First-principles data

1. α-cristobalite SiO<sub>2</sub>(101) with a single-silanol density of 4.9 nm⁻², reaction O-Zr(NMe2)3* + H2 → O-ZrH(NMe2)2* + HNMe2 (co-reactant's ligand exchange; following O-H* + Zr(NMe2)4 → O-Zr(NMe2)3* + HNMe2; the grafted Zr is bonded to one O and one OH of the surface), 1.63 nm² supercell: transition-state theory on RPBE//r2SCAN+rVV10 (remark: r2SCAN+rVV10 missed its lab check on barriers; the starting surface has a lower form) log10 of the gas-surface reaction rate per available site (s⁻¹) at a reactant partial pressure of 1 Torr and 100 °C -12.3, log10 of the gas-surface reaction rate per available site (s⁻¹) at a reactant partial pressure of 1 Torr and 200 °C -8.9, log10 of the gas-surface reaction rate per available site (s⁻¹) at a reactant partial pressure of 1 Torr and 300 °C -6.7, log10 of the gas-surface reaction rate per available site (s⁻¹) at a reactant partial pressure of 1 Torr and 400 °C -5.1
2. (0001) face of β-Si<sub>3</sub>N<sub>4</sub> bearing 6.0 NH<sub>2</sub> and 6.0 NH per 100 Å², reaction N-H* + Si2H6 → N-SiH2(SiH3)* + H2 (first ligand exchange), 1.50 nm² supercell: transition-state theory on HSE06-D3(BJ)//r2SCAN+rVV10 with a ωB97M-V cluster correction (remark: r2SCAN+rVV10 missed its lab check on barriers) log10 of the gas-surface reaction rate per available site (s⁻¹) at a reactant partial pressure of 1 Torr and 100 °C -12.8, log10 of the gas-surface reaction rate per available site (s⁻¹) at a reactant partial pressure of 1 Torr and 200 °C -9.8, log10 of the gas-surface reaction rate per available site (s⁻¹) at a reactant partial pressure of 1 Torr and 300 °C -7.9, log10 of the gas-surface reaction rate per available site (s⁻¹) at a reactant partial pressure of 1 Torr and 400 °C -6.5, log_10 k(100 °C) for barrier crossing by the adsorbed reactant (k in s⁻¹) -7.2, log_10 k(200 °C) for barrier crossing by the adsorbed reactant (k in s⁻¹) -3.2
3. Ge(111) with every top Ge atom bearing a single H, etch step (*Ge)3Ge(OCH3) + HF(g) → (*Ge)2GeF(OCH3) + *GeH (HF breaking the Ge-Ge back bond), 1.25 nm² surface cell: transition-state theory on ωB97M-V//r2SCAN+rVV10 (remark: r2SCAN+rVV10 missed its lab check on barriers) base-10 logarithm of the forward rate per unoccupied site in s⁻¹, from the gas at 1 Torr, 25 °C -26.2, base-10 logarithm of the forward rate per unoccupied site in s⁻¹, from the gas at 1 Torr, 250 °C -13.6, base-10 logarithm of the forward rate per unoccupied site in s⁻¹, from the gas at 1 Torr, 600 °C -6.8, base-10 logarithm of the forward rate constant in s⁻¹ at 25 °C, with the adsorbed state as the initial state -25.0, base-10 logarithm of the forward rate constant in s⁻¹ at 250 °C, with the adsorbed state as the initial state -8.9, base-10 logarithm of the forward rate constant in s⁻¹ at 600 °C, with the adsorbed state as the initial state -0.2
4. Br-terminated Si(100)-(2×1) (one Br per dimer atom), etch step (*Si)2(*SiBr)SiBr + MeOH(g) → (*Si)2(*SiBr)Si(OCH3) + HBr(g) (MeOH replacing Br), 1.18 nm² surface cell: transition-state theory on HSE06-D3(BJ)//r2SCAN+rVV10 with a ωB97M-V cluster correction (remark: r2SCAN+rVV10 missed its lab check on barriers; this method's largest rise lies between other states) log10 of the forward rate per vacant site (s⁻¹) from the gas at a reactant partial pressure of 1 Torr and 25 °C -10.5, log10 of the forward rate per vacant site (s⁻¹) from the gas at a reactant partial pressure of 1 Torr and 250 °C -5.8, log10 of the forward rate per vacant site (s⁻¹) from the gas at a reactant partial pressure of 1 Torr and 600 °C -3.1, log10 of the forward rate constant (s⁻¹) at 25 °C, starting from the adsorbed reactant -4.0, log10 of the forward rate constant (s⁻¹) at 250 °C, starting from the adsorbed reactant 1.8
5. clean (110) surface of GaAs, reaction Si2H6(g) → SiH3* + SiH3* (dissociative adsorption; SiH3 goes to the Ga atom and SiH3 to the As atom) at two top atoms that face each other across a trough (bare Ga and bare As), 1.35 nm² surface cell: transition-state theory on ωB97M-V//r2SCAN+rVV10 (remark: r2SCAN+rVV10 missed its lab check on barriers) log10 of the rate in s⁻¹ per unoccupied site for gas-phase reactant at 1 Torr crossing the barrier at 400 °C -6.8, log10 of the rate in s⁻¹ per unoccupied site for gas-phase reactant at 1 Torr crossing the barrier at 550 °C -5.2, log10 of the rate in s⁻¹ per unoccupied site for gas-phase reactant at 1 Torr crossing the barrier at 700 °C -4.2, base-10 logarithm of the rate constant (s⁻¹) at 400 °C, with the adsorbed state as the initial state -0.6, base-10 logarithm of the rate constant (s⁻¹) at 550 °C, with the adsorbed state as the initial state 1.7, base-10 logarithm of the rate constant (s⁻¹) at 700 °C, with the adsorbed state as the initial state 3.3
6. bare ZnS(110) (zinc-blende phase), etch step CHF3(g) → CHF2 (on 1 S) + F (on 1 Zn) (CHF3 breaking its C-F bond), 1.22 nm² surface cell: transition-state theory on ωB97M-V//r2SCAN+rVV10 (remark: not checked against measurements) base-10 logarithm of the forward rate per unoccupied site in s⁻¹, from the gas at 1 Torr, 25 °C -24.6, base-10 logarithm of the forward rate per unoccupied site in s⁻¹, from the gas at 1 Torr, 250 °C -13.3, base-10 logarithm of the forward rate per unoccupied site in s⁻¹, from the gas at 1 Torr, 600 °C -7.0, base-10 logarithm of the forward rate constant in s⁻¹ at 25 °C, with the adsorbed state as the initial state -19.5, base-10 logarithm of the forward rate constant in s⁻¹ at 250 °C, with the adsorbed state as the initial state -6.1, base-10 logarithm of the forward rate constant in s⁻¹ at 600 °C, with the adsorbed state as the initial state 1.0
7. Si0.5Ge0.5(100)-(2×1), with one H on each dimer atom, reaction Si-H* + SiCl4 → Si-SiCl3* + HCl (ligand exchange on a hydrogen-ended surface), 1.22 nm² cell: transition-state theory on ωB97M-V//r2SCAN+rVV10 (remark: not checked against measurements; one random arrangement of the alloy) log10 of the rate in s⁻¹ per unoccupied site for gas-phase reactant at 1 Torr crossing the barrier at 100 °C -21.7, log10 of the rate in s⁻¹ per unoccupied site for gas-phase reactant at 1 Torr crossing the barrier at 200 °C -16.6, log10 of the rate in s⁻¹ per unoccupied site for gas-phase reactant at 1 Torr crossing the barrier at 300 °C -13.3, log10 of the rate in s⁻¹ per unoccupied site for gas-phase reactant at 1 Torr crossing the barrier at 400 °C -10.9, base-10 logarithm of the rate constant (s⁻¹) at 100 °C, with the adsorbed state as the initial state -15.3, base-10 logarithm of the rate constant (s⁻¹) at 200 °C, with the adsorbed state as the initial state -9.4
8. hydroxylated monoclinic HfO<sub>2</sub>(-111) surface with terminal and bridging OH densities of 2.3 and 2.3 nm⁻², respectively, reaction O-Zr(C5H5)(NMe2)2* + H2O → O-Zr(C5H5)(NMe2)(OH)* + HNMe2 (co-reactant's ligand exchange; following O-H* + ZrCp(NMe2)3 → O-Zr(C5H5)(NMe2)2* + HNMe2; the grafted Zr is bonded to two O of the surface), 1.31 nm² surface cell: transition-state theory on RPBE//r2SCAN+rVV10 (remark: r2SCAN+rVV10 missed its lab check on barriers; a higher saddle may lie on the way; the barrier may be largely the molecule's release from another site) log10 of the rate in s⁻¹ per unoccupied site for gas-phase reactant at 1 Torr crossing the barrier at 300 °C -10.6, log10 of the rate in s⁻¹ per unoccupied site for gas-phase reactant at 1 Torr crossing the barrier at 400 °C -8.8, base-10 logarithm of the rate constant (s⁻¹) at 100 °C, with the adsorbed state as the initial state -12.8, base-10 logarithm of the rate constant (s⁻¹) at 200 °C, with the adsorbed state as the initial state -7.4, base-10 logarithm of the rate constant (s⁻¹) at 300 °C, with the adsorbed state as the initial state -3.9, base-10 logarithm of the rate constant (s⁻¹) at 400 °C, with the adsorbed state as the initial state -1.4
9. θ-TaN(0001) terminated by a full layer of NH at the sites of the next N layer, reaction N-Ta(NMe2)4* + N → N-Ta(NMe2)3(NMeCH2)* + NH (hydrogen abstraction by a radical; following N-H* + Ta(NMe2)5 → N-Ta(NMe2)4* + HNMe2; the grafted Ta is bonded to one N of the surface), 0.89 nm² surface cell: transition-state theory on rev-vdW-DF2//r2SCAN+rVV10 (remark: not checked against measurements; its electronic state is in doubt) log10 of the rate in s⁻¹ per unoccupied site for gas-phase reactant at 1 Torr crossing the barrier at 100 °C 4.3, log10 of the rate in s⁻¹ per unoccupied site for gas-phase reactant at 1 Torr crossing the barrier at 200 °C 4.4, log10 of the rate in s⁻¹ per unoccupied site for gas-phase reactant at 1 Torr crossing the barrier at 300 °C 4.5, log10 of the rate in s⁻¹ per unoccupied site for gas-phase reactant at 1 Torr crossing the barrier at 400 °C 4.6, base-10 logarithm of the rate constant (s⁻¹) at 100 °C, with the adsorbed state as the initial state 6.6, base-10 logarithm of the rate constant (s⁻¹) at 200 °C, with the adsorbed state as the initial state 7.9
10. clean Ge(001)-2×1, reaction H2O(g) → OH* + H* (dissociative adsorption; OH goes to the Sn atom and H to the Ge atom) at neighbouring atoms of two dimers in one row (bare Ge and bare Sn), 2.56 nm² cell: transition-state theory on RPBE//r2SCAN+rVV10 (remark: r2SCAN+rVV10 missed its lab check on barriers) log10 of the rate in s⁻¹ per unoccupied site for gas-phase reactant at 1 Torr crossing the barrier at 300 °C -3.8, log10 of the rate in s⁻¹ per unoccupied site for gas-phase reactant at 1 Torr crossing the barrier at 400 °C -2.9, log10 of the rate in s⁻¹ per unoccupied site for gas-phase reactant at 1 Torr crossing the barrier at 500 °C -2.2
11. H-precovered AlN(0001), reaction site excepted, reaction In(CH3)3(g) + NH2* → NH(In(CH3)2)* + CH4(g) (exchange with a surface group; the two bonds swap partners) at a surface Al atom, H coverage of 3/4 monolayer, adjacent Al-H group, surface supercell of 1.00 nm²: transition-state theory on RPBE//r2SCAN+rVV10 (remark: not checked against measurements; a lower path may exist; other bonds change too; the surface rearranged as it relaxed) log10 of the rate in s⁻¹ per unoccupied site for gas-phase reactant at 1 Torr crossing the barrier at 1100 °C -4.1, log10 of the rate in s⁻¹ per unoccupied site for gas-phase reactant at 1 Torr crossing the barrier at 1350 °C -3.3, log10 of the rate in s⁻¹ per unoccupied site for gas-phase reactant at 1 Torr crossing the barrier at 1600 °C -2.7